Simulation summary

With r²SCAN, we obtain for Al1 Cu2 La8 (C2/m) an unscreened free-carrier plasma energy ħω_p of 2.64 eV, a minimum unscreened ħω_p over polarizations of 2.35 eV, a lowest plasmon energy of 10.83 eV, a −Re(ε)/Im(ε) at a wavelength of 633 nm of 0.49, a fraction of incident sunlight absorbed by an opaque specimen of 33 % and a daylight transmission at 10 nm thickness of 21 %. Calculations on B2 Hf1 W1 (Amm2) with r²SCAN yield an unscreened free-carrier plasma energy ħω_p of 3.37 eV, a minimum unscreened ħω_p over polarizations of 2.82 eV, a lowest plasmon energy of 22.84 eV, a fraction of incident sunlight absorbed by an opaque specimen of 44 %, a daylight transmission at 10 nm thickness of 22 % and a width of the hyperbolic frequency range of 0.00 eV. With r²SCAN, we obtain for Ge1 P2 Sc6 Se3 (C2/m) an unscreened free-carrier plasma energy ħω_p of 3.91 eV, a minimum unscreened ħω_p over polarizations of 3.41 eV, a lowest plasmon energy of 17.86 eV, a fraction of incident sunlight absorbed by an opaque specimen of 60 %, a daylight transmission at 10 nm thickness of 42 % and a width of the hyperbolic frequency range of 0.05 eV. Calculations on Eu1 F4 Fr2 (I4/mmm) with r²SCAN yield an unscreened free-carrier plasma energy ħω_p of 1.06 eV, a minimum unscreened ħω_p over polarizations of 0.98 eV, a lowest plasmon energy of 0.68 eV, an interband threshold energy E_ib of 2.54 eV, an above-plasmon transparency window width of 1.86 eV and a fraction of incident sunlight absorbed by an opaque specimen of 94 %. Calculations on Mg2 Pt9 Y1 (P4/mmm) with r²SCAN yield an unscreened free-carrier plasma energy ħω_p of 4.87 eV, a minimum unscreened ħω_p over polarizations of 3.79 eV, a fraction of incident sunlight absorbed by an opaque specimen of 35 %, a daylight transmission at 10 nm thickness of 15 %, a width of the hyperbolic frequency range of 0.00 eV and a mean ε2 over 800–2500 nm (interband only, no Drude term) of 37. Calculations on Nb1 Pb1 S2 (P63/mmc) with r²SCAN yield an unscreened free-carrier plasma energy ħω_p of 4.41 eV, a minimum unscreened ħω_p over polarizations of 2.63 eV, a lowest plasmon energy of 8.91 eV, a fraction of incident sunlight absorbed by an opaque specimen of 52 %, a daylight transmission at 10 nm thickness of 38 % and a width of the hyperbolic frequency range of 0.37 eV. With r2SCAN+rVV10, we obtain for Bi8 Ni3 Y4 (P-4m2) an unscreened free-carrier plasma energy ħω_p of 4.06 eV, a minimum unscreened ħω_p over polarizations of 1.69 eV, a lowest plasmon energy of 14.80 eV, a fraction of incident sunlight absorbed by an opaque specimen of 39 %, a daylight transmission at 10 nm thickness of 34 % and a width of the hyperbolic frequency range of 0.00 eV. Calculations on Ga7Al3 (C2/m) with r²SCAN yield an unscreened free-carrier plasma energy ħω_p of 11.40 eV, a minimum unscreened ħω_p over polarizations of 10.68 eV, a lowest plasmon energy of 14.23 eV, a −Re(ε)/Im(ε) at a wavelength of 633 nm of 3.4, a fraction of incident sunlight absorbed by an opaque specimen of 6 % and a daylight transmission at 10 nm thickness of 8 %. With r²SCAN, we obtain for Y2NiCu4Ga3 (P-4m2) an unscreened free-carrier plasma energy ħω_p of 5.13 eV, a minimum unscreened ħω_p over polarizations of 3.87 eV, a lowest plasmon energy of 14.00 eV, a −Re(ε)/Im(ε) at a wavelength of 633 nm of 0.99, a fraction of incident sunlight absorbed by an opaque specimen of 30 % and a daylight transmission at 10 nm thickness of 40 %. Calculations on Hf4GeC3 (P63/mmc) with r²SCAN yield an unscreened free-carrier plasma energy ħω_p of 4.54 eV, a minimum unscreened ħω_p over polarizations of 4.10 eV, a lowest plasmon energy of 20.25 eV, a fraction of incident sunlight absorbed by an opaque specimen of 47 %, a daylight transmission at 10 nm thickness of 28 % and a width of the hyperbolic frequency range of 0.00 eV. Calculations on La3 Mg7 Pt4 (C2/m) with r²SCAN yield an unscreened free-carrier plasma energy ħω_p of 3.33 eV, a minimum unscreened ħω_p over polarizations of 2.39 eV, a lowest plasmon energy of 12.16 eV, a −Re(ε)/Im(ε) at a wavelength of 633 nm of 0.63, a fraction of incident sunlight absorbed by an opaque specimen of 36 % and a daylight transmission at 10 nm thickness of 33 %. Calculations on Cu3 In3 Sr1 (Pmmn) with r²SCAN yield an unscreened free-carrier plasma energy ħω_p of 4.53 eV, a minimum unscreened ħω_p over polarizations of 3.73 eV, a lowest plasmon energy of 11.36 eV, a −Re(ε)/Im(ε) at a wavelength of 633 nm of 0.89, a fraction of incident sunlight absorbed by an opaque specimen of 30 % and a daylight transmission at 10 nm thickness of 30 %. Calculations on FeGa (R-3m) with r²SCAN yield an unscreened free-carrier plasma energy ħω_p of 3.56 eV, a lowest plasmon energy of 17.51 eV, a −Re(ε)/Im(ε) at a wavelength of 633 nm of 0.21, a fraction of incident sunlight absorbed by an opaque specimen of 39 %, a daylight transmission at 10 nm thickness of 20 % and a width of the hyperbolic frequency range of 0.00 eV. Calculations on Co1 Mo1 Zn1 (I4mm) with r²SCAN yield an unscreened free-carrier plasma energy ħω_p of 4.81 eV, a minimum unscreened ħω_p over polarizations of 2.52 eV, a lowest plasmon energy of 16.90 eV, a fraction of incident sunlight absorbed by an opaque specimen of 41 %, a daylight transmission at 10 nm thickness of 15 % and a width of the hyperbolic frequency range of 0.00 eV. Calculations on Rh4 Sc1 Zn8 (I4/mmm) with r²SCAN yield an unscreened free-carrier plasma energy ħω_p of 4.86 eV, a minimum unscreened ħω_p over polarizations of 3.66 eV, a lowest plasmon energy of 13.45 eV, a −Re(ε)/Im(ε) at a wavelength of 633 nm of 0.19, a fraction of incident sunlight absorbed by an opaque specimen of 38 % and a daylight transmission at 10 nm thickness of 36 %. Calculations on Ag3 La1 Sr2 (Cmmm) with r²SCAN yield an unscreened free-carrier plasma energy ħω_p of 3.52 eV, a minimum unscreened ħω_p over polarizations of 3.12 eV, a lowest plasmon energy of 10.50 eV, a −Re(ε)/Im(ε) at a wavelength of 633 nm of 0.35, a fraction of incident sunlight absorbed by an opaque specimen of 41 % and a daylight transmission at 10 nm thickness of 48 %.